Simulation summary

1. KAg3ZrSe2S2 in Cmm2, +2% biaxial strain in the (001) plane: rev-vdW-DF2 calculated smallest direct gap 1.674 eV
2. CoPd3Ge2 in P3m1: DFT-PBEsol net moment 0.1 μB/atom